Simulation summary

Crystal & Space group & System & Theory & Remark & (+1/0) thermodynamic transition level above the valence band edge [eV] & (+1/0) thermodynamic transition level below the conduction band edge [eV] \\
\hline
monoclinic O₂Zr & P2₁/c & Ta substituting for Zr (Ta_Zr) & r²SCAN with HSE06 band edges & further charges may be stable & 4.30 & 0.90 \\